DFT results

Crystal; Case; Method; Remark; Result
bare Cu(111); "reaction HfCp(NMe2)3 → C11H22HfN3* + H* (by C-H scission; HfCp(NMe2)3 = (cyclopentadienyl)tris(dimethylamido)hafnium) at a full inhibitor layer of acetic acid (bound by AcOH → C2H3O2* + ½ H2; 6.7 per nm²), 1.48 nm² cell"; r²SCAN+rVV10; the inhibitors move aside, over an unknown barrier; "C–H distance of the forming or breaking bond in the activated complex 1.91 Å; H–Cu distance of the forming or breaking bond in the activated complex 2.23 Å; C–Cu distance of the forming or breaking bond in the activated complex 3.62 Å"
Ru(0001) (clean surface); "reaction Ru(tmm)(CO)3 → C7H5O3Ru* + H* (by C-H scission; Ru(tmm)(CO)3 = tricarbonyl(trimethylenemethane)ruthenium) at a full inhibitor layer of butanal (bound by butanal → C4H7O* + ½ H2; 3.8 per nm²), simulation cell cross-section 1.57 nm²"; r²SCAN+rVV10; the inhibitors move aside, over an unknown barrier; "C–H distance of the forming or breaking bond in the activated complex 1.50 Å; H–Ru distance of the forming or breaking bond in the activated complex 1.66 Å; C–Ru distance of the forming or breaking bond in the activated complex 2.32 Å"